Calculated properties

* triclinic ZnMoO4·H2O (P-1): DFT (r2SCAN) formation energy per atom -1.7 eV/atom
* SiClF2 (P-1): DFT (r2SCAN) formation energy per atom -2.5 eV/atom
* trigonal Bi4SnTe7 (P-3m1): r2SCAN+rVV10 formation energy per atom -0.3 eV/atom; vs observed: formation enthalpy = -255.8 kJ/mol, or -0.2209 eV/atom (298 K, EMF)
* TlBS2 (R-3m): r2SCAN+rVV10 formation energy per atom -0.6 eV/atom
* rhombohedral CdHfN2 (R-3m): DFT (r2SCAN) formation energy per atom -1.0 eV/atom
* tetragonal CaRh2Si2 (I4/mmm): r2SCAN+rVV10 formation energy per atom -1.0 eV/atom
* orthorhombic Ba2Ge2TeO9 (I222): DFT (r2SCAN) formation energy per atom -2.1 eV/atom
* BaAg2GeS4 (I-42m): DFT (r2SCAN) formation energy per atom -0.9 eV/atom
* Na6H2TeS (P4/mmm): r2SCAN+rVV10 formation energy per atom -0.8 eV/atom
* trigonal BaAcPt2Sb2 (P-3m1): DFT-PBEsol formation energy per atom -1.1 eV/atom
* cubic potassium borofluoride (F-43m): r2SCAN+rVV10 formation energy per atom -3.2 eV/atom; vs observed: KBF4 (Pnma): formation enthalpy = -1887 kJ/mol (single crystal, 298 K, reaction calorimetry)
* cubic LiPdCuSb (F-43m): DFT (r2SCAN) formation energy per atom -0.4 eV/atom
* YAlCO (R-3m): r2SCAN+rVV10 formation energy per atom -1.9 eV/atom
* tetragonal K2Ta2O5 (P4/mmm): DFT (r2SCAN) formation energy per atom -2.6 eV/atom
* Mo2O5 (Cmmm): DFT (r2SCAN) formation energy per atom -2.1 eV/atom
* hexagonal ammonium fluoride: r2SCAN+rVV10 formation energy per atom -1.0 eV/atom; vs observed: formation enthalpy = -464 kJ/mol (solid, 298 K)
* rhombohedral NiSnF6 (R-3): r2SCAN+U formation energy per atom -2.6 eV/atom
* monoclinic tungstia (P2_1/c): r2SCAN+rVV10 formation energy per atom -2.3 eV/atom; vs observed: WO3 (distorted ReO3 type): formation enthalpy = -200 kcal/mol (298 K)
* tetragonal CsHBr2 (P4/mmm): DFT (r2SCAN) formation energy per atom -1.2 eV/atom
* monoclinic WB2O6 (Cm): r2SCAN+rVV10 formation energy per atom -2.4 eV/atom
* orthorhombic dipotassium ditelluride (Immm): r2SCAN+rVV10 formation energy per atom -1.0 eV/atom
* hexagonal Sc2B2Cl (P6_3/mmc): r2SCAN+rVV10 formation energy per atom -1.3 eV/atom
* K2ThO3 (C2/c): DFT (r2SCAN) formation energy per atom -2.8 eV/atom
* hexagonal Ac3RuIr2Sn3 (P-62m): BEEF-vdW formation energy per atom -0.6 eV/atom
* RbCu2I3 (Cmcm): r2SCAN+rVV10 formation energy per atom -0.7 eV/atom
* tetragonal BaGeSiH (P4/nmm): DFT (r2SCAN) formation energy per atom -0.4 eV/atom
* monoclinic TaSe2Cl2 (C2/m): r2SCAN+rVV10 formation energy per atom -1.1 eV/atom
* TaNbSn (Cmcm): DFT (r2SCAN) formation energy per atom -0.1 eV/atom
* monoclinic KSbO2 (C2/c): r2SCAN+rVV10 formation energy per atom -1.7 eV/atom
* tetragonal TaNb2 (I4/mmm): DFT (r2SCAN) formation energy per atom 0.0 eV/atom
* hexagonal sodium sulfhydrate (P6_3mc): r2SCAN+rVV10 formation energy per atom -0.7 eV/atom; vs observed: NaSH (R-3m): formation enthalpy = -56.5 kcal/mol (298 K)
* monoclinic MgBe2Cl6 (C2/m): r2SCAN+rVV10 formation energy per atom -1.8 eV/atom